Computed values

monoclinic ordered In0.4Ga0.4Al0.2As0.6P0.4 (Cm, #8) by r2SCAN => reciprocal of the direction-averaged inverse hole effective mass 0.173 mₑ, highest Γ-point phonon frequency of the simulation cell 404.3 cm-1, ΔH_mix relative to In2Ga2AlP5 (Imm2) and In2Ga2AlAs5 (Imm2) 6.650 meV/atom